Calculations on NaBaHgBi (space group F-43m) with HSE06 yield a theoretical band-gap energy of 1.08 eV.
Calculations on Au2 Cs2 Hg1 Te4 Zn1 (space group C222) with r²SCAN yield a mean interatomic distance between zinc and its 4 nearest neighbouring atoms of 2.707 Å.
Calculations on Cu1 P3 Si2 (space group Cm) with r²SCAN yield an a-axis lattice constant of 6.432 Å, a unit-cell edge length b of 11.03 Å, a cell parameter along the c axis of 3.683 Å, a theoretical density of 3.296 g/cm^3, a mean nearest-neighbor separation of 2.235 Å and a mean interatomic distance between copper and its 4 nearest neighbouring atoms of 2.260 Å.
With MN12-SX, we obtain for CsNa2RhCl6 (space group R-3) a theoretical direct band gap of 4.359 eV.
With HSE06, we obtain for Ag1 F1 Ra1 S1 (space group P4/nmm) an a-axis lattice constant of 4.341 Å, a cell parameter along the c axis of 9.552 Å, a theoretical density of 7.104 g/cm^3 and a mean nearest-neighbor separation of 2.703 Å.
With rev-vdW-DF2, we obtain for Be1 Hg2 Te3 (space group P3m1) a volume per atom of 31.2 Å³/atom.
Calculations on Cs1 In2 Na1 Si2 (space group P4mm) with r²SCAN yield a theoretical density of 3.951 g/cm^3, a mean nearest-neighbor separation of 3.016 Å, an a-axis lattice constant of 4.511 Å, a cell parameter along the c axis of 9.122 Å and an average Cs-site bond length (13 nearest neighbors) of 4.081 Å.
With PET-OMat-S (machine-learned potential), we obtain for As4 Ga1 In4 N1 (space group Imm2) a frequency of the highest optical mode at Γ in the computed cell of 459.5 1/cm.
With HSEsol+SOC, we obtain for Ag7 In1 (space group Fm-3m) a theoretical band-gap energy of 0.00 eV.
Calculations on Hg5S2Se3 (space group I-4m2) with GGA-PBEsol yield a bulk modulus of 55 GPa.
Calculations on Bi1 Ge1 O5 Sb1 (space group Cm) (+1.6% strain applied along the [001] axis) with GGA-PBEsol yield a volume per atom of 14.5 Å³/atom.
With GGA-PBEsol, we obtain for Bi4 P2 S1 Se3 (space group Cm) a volume per atom of 25.5 Å³/atom.